DFT results

r2SCAN+U gives NiCr2GeO6 (R3, #146) a shear modulus of 118 GPa and a Young's modulus of 302 GPa.

HSE predicts that Mo3O5 (P-1, #2) has a calculated band gap of 1.2 eV.

HSE gives ZnSiO3 (C2/c) a calculated least direct gap of 4.90 eV.

r2SCAN+rVV10 gives BBi (Im-3, #204) a formation energy of 0.3 eV per atom.